[r2SCAN+U] NaLa2WO6 (P21/c): field gradient Vzz (Na) = -0.33 ×10²¹ V/m², field gradient's asymmetry (Na) = 0.71, quadrupole coupling size (Na) = 0.820 MHz, highest NQR line (Na) = 0.443 MHz, field gradient Vzz (La) = -13.1 ×10²¹ V/m², field gradient's asymmetry (La) = 0.45
[r2SCAN+rVV10] La₃NSe₃ (Pnma): field gradient Vzz (N) = -0.63 ×10²¹ V/m², field gradient's asymmetry (N) = 0.75, quadrupole coupling size (N) = 0.310 MHz, highest NQR line (N) = 0.290 MHz
[r2SCAN+rVV10] Cs3Tm2BiTe6 (C2/m): field gradient Vzz (Bi) = -8.23 ×10²¹ V/m², field gradient's asymmetry (Bi) = 0.05, quadrupole coupling size (Bi) = 84.0 MHz, highest NQR line (Bi) = 14.0 MHz
[r2SCAN] Sn₂Au₄CuSr (R-3m): field gradient Vzz (Sr) = -0.22 ×10²¹ V/m², field gradient's asymmetry (Sr) = 0.00, quadrupole coupling size (Sr) = 1.60 MHz, highest NQR line (Sr) = 0.267 MHz, field gradient Vzz (Cu) = 1.39 ×10²¹ V/m², field gradient's asymmetry (Cu) = 0.00
[r2SCAN] Sn₃GaAg₄Sr₂ (P-4m2): field gradient Vzz (Sr) = 2.27 ×10²¹ V/m², field gradient's asymmetry (Sr) = 0.25, quadrupole coupling size (Sr) = 16.7 MHz, highest NQR line (Sr) = 2.77 MHz, field gradient Vzz (Ga) = -4.25 ×10²¹ V/m², field gradient's asymmetry (Ga) = 0.00
[r2SCAN] CoMg₆Te₂ (P-62m): field gradient Vzz (Co) = 2.60 ×10²¹ V/m², field gradient's asymmetry (Co) = 0.00, quadrupole coupling size (Co) = 26.4 MHz, highest NQR line (Co) = 5.67 MHz, field gradient Vzz (Te) = -11.0 ×10²¹ V/m², field gradient's asymmetry (Te) = 0.00
[r2SCAN] Rh₁₂SrB₆ (R-3m): field gradient Vzz (Sr) = -1.84 ×10²¹ V/m², field gradient's asymmetry (Sr) = 0.00, quadrupole coupling size (Sr) = 13.6 MHz, highest NQR line (Sr) = 2.27 MHz, field gradient Vzz (B) = 0.57 ×10²¹ V/m², field gradient's asymmetry (B) = 0.75
[r2SCAN+U] MnTlCl₃ (Pnma): field gradient Vzz (Tl) = 3.65 ×10²¹ V/m², field gradient's asymmetry (Tl) = 0.70, field gradient Vzz (Mn) = 0.171 ×10²¹ V/m², field gradient's asymmetry (Mn) = 0.29, quadrupole coupling size (Mn) = 1.37 MHz, highest NQR line (Mn) = 0.403 MHz
[r2SCAN+rVV10] CaP₁₅ (P-1): field gradient Vzz (Ca) = -2.04 ×10²¹ V/m², field gradient's asymmetry (Ca) = 0.72, quadrupole coupling size (Ca) = 2.01 MHz, highest NQR line (Ca) = 0.407 MHz
[r2SCAN] CuSc₂Si₃ (Fmmm): field gradient Vzz (Cu) = -0.84 ×10²¹ V/m², field gradient's asymmetry (Cu) = 0.15, quadrupole coupling size (Cu) = 4.45 MHz, highest NQR line (Cu) = 2.23 MHz
[r2SCAN] LaSc2NiRh2Sn3 (Amm2): field gradient Vzz (La) = 1.84 ×10²¹ V/m², field gradient's asymmetry (La) = 0.96, quadrupole coupling size (La) = 9.15 MHz, highest NQR line (La) = 1.77 MHz, field gradient Vzz (Sc) = 2.15 ×10²¹ V/m², field gradient's asymmetry (Sc) = 0.10
[r2SCAN+U] Ti₃GeO₇ (P2₁/m): field gradient Vzz (Ge) = -25.6 ×10²¹ V/m², field gradient's asymmetry (Ge) = 0.10, quadrupole coupling size (Ge) = 121 MHz, highest NQR line (Ge) = 20.2 MHz
[r2SCAN] Y₄C₂F (Imma): field gradient Vzz (F) = 0.72 ×10²¹ V/m², field gradient's asymmetry (F) = 0.61
[r2SCAN] LaNiAu (C2/m): field gradient Vzz (La) = -5.57 ×10²¹ V/m², field gradient's asymmetry (La) = 0.76, quadrupole coupling size (La) = 27.8 MHz, highest NQR line (La) = 5.59 MHz, field gradient Vzz (Ni) = -3.28 ×10²¹ V/m², field gradient's asymmetry (Ni) = 0.72
[r2SCAN] TiCuKSe₂S (P2₁/m): field gradient Vzz (S) = -2.25 ×10²¹ V/m², field gradient's asymmetry (S) = 0.24, quadrupole coupling size (S) = 3.77 MHz, highest NQR line (S) = 1.90 MHz
[r2SCAN] Zn₂PtLa₈ (C2/m): field gradient Vzz (Zn) = -2.78 ×10²¹ V/m², field gradient's asymmetry (Zn) = 0.26, quadrupole coupling size (Zn) = 8.20 MHz, highest NQR line (Zn) = 2.43 MHz